Simulation summary

Within r²SCAN, Ho14Si4As13 in P-3m1, trigonal (face: (0 1 10), element: Si) is found to have a surface energy γ of the (0 1 10) face with its energetically favored termination of 0.74 J/m², a Φ_(0 1 10) (most stable termination) of 3.92 eV and a top-view silicon content of the (0 1 10) facet of 12 %.